First-principles data

When an unsupported (111) film with a thickness of 3.01 nm, made of titanium monoaluminide (TiAl) [P4/mmm] (indices of the four-atom cell, 13 atomic layers, 300 K, current along [11-2]) is calculated with RPBE on rescaled r²SCAN geometries (remark: not checked against measurements; functionals differ widely on its moments), the ballistic conductance per unit width at E − EF = -0.2 eV is 19.6 G₀/nm, the ballistic conductance per unit width at E − EF = -0.1 eV is 18.3 G₀/nm, the ballistic conductance per unit width at E − EF = +0.1 eV is 19.3 G₀/nm and the ballistic conductance per unit width at E − EF = +0.2 eV is 20.2 G₀/nm.
When Pt at the Cu Σ3 (112)[1-10] symmetric tilt GB (fcc) (one solute atom per 0.63 nm²) is calculated with GGA-PBEsol (remark: only its sign in r2SCAN was checked against measurements), the change in ideal work of separation per segregant atom, Rice-Wang thermodynamic model, segregant remaining at its as-fractured site (negative if embrittling) is 0.13 eV.
We ran r²SCAN+rVV10 on Ge(111) terminated with 1 ML Cl (one per top Ge atom) and carrying an extra 4.8 Cl/nm² (1.25 nm² cell) (remark: a rebuilt layer, which a real surface needn't reach) and found that its Bader charge state (average net charge) of newly added Cl attached to 1 Ge is -0.50 e and its d_Cl-Ge (avg.), added Cl bound to 1 Ge is 2.146 Å.
We ran rev-vdW-DF2//r²SCAN+rVV10 on the ligand transfer F* + BCl3 → Cl* + BFCl2, which hands Cl to a top Al atom (originally bonded to 2 O and 2 F; already with 2 Cl in place of as many F) on fluorinated α-Al2O3 (0001) surface with an F coverage of 10.2 nm⁻² (1.37 nm² cell) (remark: not checked against measurements; the ligand ends on another atom; the starting surface has a lower form) and found that its reaction energy from the separated reactants to the separated products is -0.35 eV.
When an O atom (bonded to 2 In and 2 Zn; 3.24 Å from the defect) at an O vacancy (charge +2; the missing O was bonded to 3 In and 1 Zn; nearest metals Zn at 2.4 Å, In at 2.4 Å, In at 2.5 Å, In at 2.7 Å and In at 2.9 Å) in In-Ga-Zn oxide (amorphous, 1:3:6 metal atomic ratio) is calculated with r²SCAN (remark: such values missed their lab check; a learned potential made the glass; includes a lasting rearrangement of the glass), the ¹⁷O quadrupole coupling constant (C_Q) is 2.60 MHz and the asymmetry ηQ of the quadrupole coupling tensor is 0.58.
We ran PBEsol on r²SCAN geometries on an extra Bi atom in amorphous La2O3 (charge +3, Fermi level at mid-gap, mean over cells' lowest sites) (remark: not checked against measurements; a learned potential made the glass; the glass settled further in some cells; this method may prefer other sites) and found that its insertion energy relative to bulk Bi is 0.27 eV and its solution energy with a gas-phase Bi atom as reference is -2.63 eV.
When the aqueous cleavage of the Si-O bond of Si(OH)3-OPO(OH)2 (a cluster model of phosphosilicate glass) by OH⁻ with N(CH3)4⁺ (3 further explicit waters, etchant at 1 mol/L, its parts already together, an alternative to the lowest path found, associative path) is calculated with ωB97M-V/SMD//B3LYP-D4 (remark: this method missed its lab check), the effective activation Gibbs energy at 25 °C (maximum rise above the lowest preceding minimum, reactants included) is 53.3 kJ/mol.
We ran r²SCAN+rVV10 on EtSH adsorbed on bare amorphous HfO2 (coverage 0.84 per nm², reacted: split into C2H5S (on Hf) and H (on O), 1 S-H bond opened) (remark: not checked against measurements; one small patch, and a learned potential made the glass; other products may be lower) and found that its reactive adsorption energy from the gas (negative if exothermic) is -2.15 eV.
We ran r²SCAN on r²SCAN+rVV10 geometries on a Cl atom (bonded to Hf, and to Si of the surface; one of 2 alike) of intact adsorbed HfCl4 on bare Si0.5Ge0.5(100) slab with surface dimers buckled in a p(2 × 2) pattern (coverage 0.82 per nm²) (remark: one random arrangement of the alloy) and found that its net Bader charge of the chlorine atom in the ground state is -0.69 e, its net Bader charge of the core-ionized chlorine atom, core-hole charge included is -0.04 e and its adsorbate Bader electron gain in the core-hole state (overstates charge transfer) is 0.26.
When an Sr atom inserted into amorphous SiBCN containing 8% H (charge 0, mean over cells) is calculated with r²SCAN (remark: the glass is a bond-switching model), the Bader charge of Sr at the migration saddle point is 1.61 e, the total magnetisation at the diffusion saddle point is 0.0 μ_B, the nearest-neighbor distance of Sr at the transition state of migration is 2.49 Å and the E_strain(TS) of the amorphous host, migration is 3.61 eV.
When an O vacancy near the interface between amorphous Al2O3 and monolayer MoS2, Al2O3 on top (3.7 Å into the amorphous Al2O3 from interface 1, total charge +1, reaction: H in the O vacancy → the vacancy + H on a nearby anion) is calculated with r²SCAN+rVV10 + transition-state theory with a kT/h prefactor (remark: one path at one site in one model; not checked against measurements), the common logarithm of the forward rate coefficient in s⁻¹, with zero-point correction, at 125 °C is -25.1 and the common logarithm of the forward rate coefficient in s⁻¹, with zero-point correction, at 400 °C is -9.4.
When a free-standing (10-10) La2O3 slab (hexagonal, P-3m1) comprising 8 cation layers (indexed on a 3.9 × 3.9 × 6.1 Å cell, bare) is calculated with PBEsol on r²SCAN+rVV10 geometries (remark: not checked against measurements), the specific surface energy (mean of both faces) is 1.39 J m⁻², the relative energy with respect to bulk hexagonal P-3m1 is 258.9 meV per cation and the unsigned vacuum potential jump ΔV_vac between opposite faces is 0.04 eV.
We ran r²SCAN+rVV10//rev-vdW-DF2 on the reaction Pt(CH3)3(Cp)* + O* → Pt(CH2)(CH3)2(Cp)* + OH* on Pt(111) (remark: this method puts whole depositions too far uphill; an adsorbate's ring lies on the surface, and has nearly left its metal) and found that its reaction energy E_rxn, non-interacting separate adsorbates is -1.79 eV.
When an indium–manganese defect pair (InGa–MnGa) in alpha-gallium mononitride (charge -1, spin 5/2, about Cs symmetry, nucleus: Ga with 4 N at 1.90 to 1.96 Å, 3.18 Å from the atom with the most spin, mean of 2 alike) is calculated with HSE (remark: the isotropic part lacks core polarization), the principal value of A(⁶⁹Ga) closest to zero is 7.31 MHz, the gallium-69 hyperfine parameter along the principal axis of second-strongest coupling is 8.16 MHz and the gallium-69 hyperfine parameter along the principal axis of strongest coupling is 9.36 MHz.
When a titanium–vacancy defect pair (TiMg–VO) in rocksalt magnesium monoxide (in its lowest form at each charge) is calculated with HSE (remark: not checked against measurements), the relaxation volume ΔV_rel of the +1 charge state, Fermi energy at the valence band edge is 3.3 Å^3 and the ΔV_rel (q = +1, EF = EC) is 13.7 Å^3.
We ran r²SCAN on HfN [Fm-3m] (in tension along [111], other stresses relaxed) and found that its Cauchy stress at 1% tensile strain is 3.44 GPa, its Cauchy stress at 2.5% tensile strain is 8.46 GPa, its Cauchy stress at 5% tensile strain is 16.3 GPa, its Cauchy stress at 7.5% tensile strain is 24.1 GPa, its Cauchy stress at 10% tensile strain is 32.0 GPa and its Cauchy stress at 12.5% tensile strain is 39.9 GPa.
We ran r²SCAN on an O atom (bonded to 1 In, 1 Ga and 1 Zn; 3.58 Å from the defect) (the higher in shift of 2 such) at an O vacancy (charge +2; the missing O was bonded to 2 Ga and 1 Zn; nearest metals Zn at 2.0 Å, Ga at 2.3 Å, Ga at 2.6 Å, In at 3.0 Å and Ga at 3.7 Å) in In-Ga-Zn oxide (amorphous, 1:4:1 metal atomic ratio) (remark: not checked against measurements; a learned potential made the glass; includes a lasting rearrangement of the glass; without the cell's charged background, about 0.2 eV higher per unit of positive charge; with the core hole its sign may differ) and found that its O 1s binding energy shift in the initial-state approximation, relative to the O mean in the pristine film is -0.27 eV and its O 1s binding energy shift without final-state effects, relative to the same atom in the absence of the defect is 0.08 eV.
When an In atom (bonded to 5 O; 3.74 Å from the defect) at interstitial H (charge -1; as a hydroxyl; nearest metals In at 2.5 Å, In at 2.6 Å, In at 2.8 Å, In at 2.9 Å and In at 3.0 Å) in amorphous-phase In2O3 is calculated with HSE06 on r²SCAN geometries (remark: such values missed their lab check, which had only other elements; a learned potential made the glass; it may ionize in a larger cell; metals trap two of the electrons, and in HSE06 such forms are almost never as stable as charge +1; includes a lasting rearrangement of the glass), the C_Q (e²qQ/h) of ¹¹⁵In is 174 MHz.
We ran r²SCAN on Mg-doped AlSb (F-43m, 2.7×10²⁰ cm⁻³, 1.56% of Al sites substituted) (periodic array of neutral dopants, at the undoped r2SCAN+rVV10 lattice, no spin-orbit coupling) (remark: not checked against measurements) and found that its dopant scattering strength for holes 0.16 eV from the band edge at scattering vector 0.44 Å⁻¹, as rms matrix element times cell volume is 47 eV Å³.
We ran optB88-vdW//rev-vdW-DF2 on the reaction Ni(CO)2* → Ni(CO)* + CO* on Al-terminated Ni2Al3(10-11) (remark: this method puts whole depositions too far uphill) and found that its reaction energy E_rxn, non-interacting separate adsorbates is 0.19 eV.
We ran HSE on germanium-site palladium (PdGe) in rutile germanium(IV) oxide [P42/mnm] (charge -1, spin 1/2, about C2h symmetry, nucleus: O with 2 Ge at 1.80 Å and 1 Pd at 2.08 Å, 2.08 Å from the atom with the most spin, mean of 2 alike) and found that its smallest-magnitude principal value of the ¹⁷O hyperfine tensor is -124 MHz, its principal component of A(¹⁷O) with the second-largest magnitude is -124 MHz, its ¹⁷O principal hyperfine coupling constant (largest in magnitude) is -173 MHz and its core contribution to the ¹⁷O Fermi contact term is 11.6 MHz.
When an In atom (bonded to 5 O at 2.03 to 2.41 Å) in a-InZnO (In:Zn = 2:1) (defect-free, quenched sample 5) is calculated with r²SCAN with semicore states (remark: such values missed their lab check, which had only other elements; a learned potential made the glass), the C_Q (e²qQ/h) of ¹¹⁵In is -219 MHz.
We ran B2GP-PLYP-D3(BJ)//ωB97X-D3(BJ) on the gas-phase dissociative ionization e⁻ + Co(CO)(NO)(PMe3) → Co(CO)(NO)⁺ + PMe3 + 2 e⁻ (remark: not checked against measurements) and found that its thermodynamic energy threshold E_thr at 0 K is 8.97 eV.
When N diffusion along the coincidence interface of Cu(111) with Ru(0001) (matched at 13:12 surface cells, rotated by 16.1°, Ru strained by -2.7% and -2.7%) is calculated with r²SCAN (remark: this method missed its lab check; an idealized interface), the energy of N in the interstitial position above its ground-state configuration there is 0.00 eV.
When a C atom (bonded to 3 H and N; one of 2 alike) of intact adsorbed SiMe3(NMe2) on fluorinated wurtzite ZnO(10-10), with 11.9 F per nm² (coverage 0.75 per nm²) is calculated with r²SCAN ΔSCF on r²SCAN+rVV10 geometries (remark: not checked against measurements; the surface is metastable, as it has a lower form; a bond of the surface opens), the XPS chemical shift of C 1s with respect to C bonded to 3 H and one N in gaseous (dimethylamino)trimethylsilane is 1.07 eV, the initial-state contribution to ΔEB(C 1s), referenced to the C site with one N and 3 H neighbors in (CH3)3SiN(CH3)2(g) is 2.09 eV and the C 1s XPS shift, final-state part (ref. C bonded to 3 H and 1 N in SiMe3(NMe2) gas) is -1.02 eV.
We ran r²SCAN+rVV10//rev-vdW-DF2 on the reaction CH3CH(CH3)OH* → CH3CH(CH3)O* + H* on Ir(111) precovered with 1.9 (MeCp) per nm² (1.61 nm² cell) (remark: the same calculation in rev-vdW-DF2 missed its lab check on clean surfaces' barriers; any barrier to entering the layer is left out) and found that its transition-state energy relative to the gas-phase reactant is -0.21 eV.
We ran G0W0@ωB97X-D3(BJ)//ωB97X-D3(BJ) on gaseous MoO2ClI (name: chloroiododioxomolybdenum) (remark: not checked against measurements) and found that its BE of occupied level 1 (levels counted from the highest, degeneracies grouped) is 10.6 eV, its BE of occupied level 2 (levels counted from the highest, degeneracies grouped) is 12.1 eV, its BE of occupied level 3 (levels counted from the highest, degeneracies grouped) is 12.2 eV, its BE of occupied level 4 (levels counted from the highest, degeneracies grouped) is 12.5 eV, its BE of occupied level 5 (levels counted from the highest, degeneracies grouped) is 12.5 eV and its BE of occupied level 6 (levels counted from the highest, degeneracies grouped) is 13.4 eV.
We ran HSE on H-containing S_C complex near the SiO2/4H-SiC(11-20) interface (2.2 Å into the 4H-SiC from interface 1) (remark: one site in one model) and found that its total spin magnetization in charge state +1 is 0.00 μ_B.
When a regular Al–O bond in the interfacial region of Al2O3 on 4H-SiC(0001) (1.3 Å into the amorphous Al2O3 from interface 1, the Si face, (0001), of 4H-SiC against Al2O3, total charge 0, reaction: among the atoms of Al-O + HF, a step that breaks O-H and forms O-H) is calculated with HISS (remark: one path at one site in one model; a more direct path may be much lower; not checked against measurements), the ΔE‡ (forward) is 1.13 eV and the reverse activation energy is 0.74 eV.
We ran HSE06 on r²SCAN+rVV10 geometries on anatase TiO2 with 1 La for Ti and 1 Cl for O in 16 formula units (lowest arrangement found, stress-free, space group P1) (remark: not checked against measurements) and found that its calculated energy band gap is 3.76 eV.
We ran HSE on gallium-site potassium (KGa) in luzonite Ga0.75Al0.25As (an ordered alloy) and found that its maximum stable charge state, q_max is 1 e and its lowest stable charge state q is -2 e.
When the nearest metal to an H on metal at interstitial H (charge -1) in In-Ga-Zn oxide (amorphous, 2:1:2 metal atomic ratio) is calculated with r²SCAN ΔSCF (remark: not checked against measurements; a learned potential made the glass; without the cell's charged background, about 0.2 eV higher per unit of positive charge; some sites include a lasting rearrangement of the glass; most sites probably have a lower form), the Ga 2p core-level shift (CLS) averaged over 5 Ga sites and referenced to the mean Ga binding energy in the defect-free film is -0.08 eV, the min. ΔBE(Ga 2p) (5 Ga sites, vs. mean Ga BE of the defect-free film) is -0.36 eV, the Ga 2p chemical shift with respect to the average Ga 2p binding energy in the defect-free film, highest of 5 sites where that atom is gallium is 0.10 eV, the Zn 2p core-level shift (CLS) averaged over 16 Zn sites and referenced to the mean Zn binding energy in the defect-free film is -0.07 eV, the min. ΔBE(Zn 2p) (16 Zn sites, vs. mean Zn BE of the defect-free film) is -0.72 eV and the Zn 2p chemical shift with respect to the average Zn 2p binding energy in the defect-free film, highest of 16 sites where that atom is zinc is 0.35 eV.